DFT results

* α-cristobalite SiO2(101) slab bearing 4.9 single silanols (≡Si-OH) per square nanometer of surface, band of the O-H stretch of weakly hydrogen-bonded OH bonded to Mg and Si (one mode per cell) at the reacting site after the step Mg-O-H* + HfCl4 → Mg-O-HfCl3* + HCl (earlier: MgCp2 binds at O-H and loses Cp as CpH, then H2O replaces the grafted group's Cp with OH, releasing CpH), slab model with a cell area of 1.6 nm²: rev-vdW-DF2 (remark: the product may have lower forms) average length of the stretching bonds 0.987 angstrom